Simulation summary

| compound | space group | system | theory | result |
|---|---|---|---|---|
| Ba2O10Rh2Sc4Si2Sr3 | I4/mmm | - | DFT (PBEsol) | net spin moment 0.00 μ_B/atom |
| LiBiTiO4 | P2/c | (100) surface, against: CdTe | HSE06, as a correction to r²SCAN+rVV10 | ionisation energy calculated with HSE06 5.24 eV; EA (HSE06) 1.68 eV |
| FeIr2Ti | Fm-3m | - | DFT (r2SCAN) | net spin moment 1.07 μ_B/atom |
| (011)-oriented AgBa8F8Li3Na4Te8 surface | Pmm2 | - | r²SCAN+rVV10 | surface energy 0.58 J/m^2 |